Compound  Symmetry  System  Functional  Average DOS within approximately ±0.4 eV of the Fermi level [states/eV per atom]
Y8ZnAl2  P-1  Lu substituting for Y (next to 2 Al, 10 Y and 1 Zn), 1 in 24  r²SCAN  0.957
Ga₅Zr₃  Cmcm  Hg-for-Ga substitution (HgGa) (site 1 of 3), sublattice concentration 1/20  GGA-PBEsol  0.393
SnPd₉Hf₂  P4/mmm  Au-for-Pd substitution (AuPd) (site 1 of 4), sublattice concentration 1/18  HSE  0.193
GaRu₂La₅  Fmmm  Ca-for-La substitution (CaLa) (site 1 of 3), sublattice concentration 1/20  r²SCAN  0.826